Calculated properties

Q: What does r2SCAN give for a (100) slab of Au$_{2}$Zr in I4/mmm (d$_{slab}$ = 7.1 Å)?
A: The avg. NN distance r$_{NN}$ is 2.814 Å, the z$_{max}$ − z$_{min}$ of the slab's atomic positions is 5.227 Å and the minimum interatomic distance is 2.793 Å.

Task: estimate the r2SCAN result for the (100) surface of MoP2 in Cmc21 (4.7 Å film).
Answer: avg. NN distance r$_{NN}$ 2.241 Å, z$_{max}$ − z$_{min}$ of the slab's atomic positions 3.200 Å and minimum interatomic distance 2.154 Å